With rev-vdW-DF2, we obtain for Be6SeS5 (P31m) a formation energy per atom of -1.03 eV per atom.
Calculations on CeTeCl (P4/nmm) with PET-OMat-S (machine-learned potential) yield a formation energy per atom of -1.86 eV per atom.
With BLYP, we obtain for the Mg-Hf-Zr-Zn compound MgHfZrZn (P4mm) (remark: doubtful: it includes the strain energy of another functional's geometry) a formation energy per atom of -0.11 eV per atom.
With PBEsol, we obtain for B10N8AsP (C222) a formation energy per atom of -0.76 eV per atom.